We ran GGA-PBEsol on Fe2 cluster adsorbed on clean RuO2(110) (lowest heaped or upright form) (remark: the slab's magnetism may be an artefact) and found that its minimum Fe–Fe distance within the cluster is 2.08 Å, its closest contact with a surface O atom is 1.81 Å, its Bader charge transfer from the cluster to the support (positive when the cluster loses electrons) is 0.87 e, its μ_spin(cluster), Hirshfeld is 5.8 Bohr magnetons and its adhesion energy relative to the free cluster frozen in its supported geometry (positive = bound) is 3.88 eV.